SrMnSi (P4/nmm); r2SCAN+rVV10; largest atom-resolved magnetic moment 3.87 μB; net magnetization 0.00 T; energy gain of the FM state over the most stable alternative spin configuration -282 meV per magnetic atom
trigonal Cs4NaSnWO3F9 (P3m1); r²SCAN; shear modulus 14 GPa; modulus of elasticity 35 GPa